Computed values

Formula; Symmetry; Method; Formation energy [eV/atom]
MgZn(OH)4; P2/m; r2SCAN+rVV10; -1.60